First-principles data

Mg2GeO4 (111) (Fd-3m) covered by InGaO3 (0001) (P63/mmc) was studied in r2SCAN+rVV10, where its work per unit area to separate the interface into two free surfaces equals 2.61 J m⁻², its minimum atom–atom distance between film and substrate equals 1.81 angstrom and its dipole-induced potential shift at the interface equals -2.58 eV. Ru (0001) in contact with Pt2Si (100) (ThH2 structure) was studied in r2SCAN+rVV10, where its reversible work per unit area to separate the interface into two free surfaces equals 4.17 J m⁻², its adhesion work (no more than twice the surface energy of the metal) equals 4.17 J m⁻², its Young contact angle θY equals 73 deg and its separation between the metal and substrate slabs equals 2.07 angstrom. Fe3O4 (111) (Fd-3m) covered by Tl (0001) (P63/mmc) was studied in r2SCAN+rVV10, where its work per unit area to separate the interface into two free surfaces equals 1.14 J m⁻², its minimum atom–atom distance between film and substrate equals 2.49 angstrom and its V_CPD equals -1.39 eV. Within r2SCAN+rVV10, TiN(001) on MoN(10−10) (δ-MoN structure) is found to have a reversible work per unit area to separate the interface into two free surfaces of 2.63 J m⁻², an adhesion work (no more than twice the surface energy of the metal) of 2.63 J m⁻² and a separation between the metal and substrate slabs of 2.07 angstrom.